Simulation summary

compound  space group  system  theory  remark  isotropic hyperfine parameter a for ²⁷Al [MHz]  ²⁷Al anisotropic hyperfine constant b (A∥ = a + 2b) [MHz]
aluminum nitride (AlN)  -  N_i–Sc_Al center, charge 0, spin 1/2, about Cs symmetry, nucleus: Al with 5 N at 1.88 to 2.03 Å, 2.01 Å from the atom with the most spin  HSE  the isotropic part lacks core polarization  -43.3  1.58
alpha-alumina  R-3c  La_Al–C_Al center, charge +2, spin 1/2, about C1 symmetry, nucleus: Al with 6 O at 1.84 to 1.97 Å, 3.75 Å from the atom with the most spin  DD-PBE0 on HSE06 geometries  the isotropic part lacks core polarization  13.7  4.80